HSE06 on r2SCAN geometries predicts that an O atom (bonded to 2 In and 1 Ga; to 2 In and 2 Ga without the defect; 2.66 Å from the defect) at an O vacancy holding two H (charge +2; as one H on metal and a hydroxyl; the missing O was bonded to 1 In, 1 Ga and 1 Zn; nearest metals Ga at 1.8 Å, In at 2.1 Å, Zn at 2.6 Å, Ga at 3.1 Å and Zn at 3.8 Å) in underdense amorphous InGaZnO4 of density 4.75 g/cm³ (remark: such values missed their lab check; a learned potential made the glass) has a C_Q(¹⁷O) of 5.15 MHz.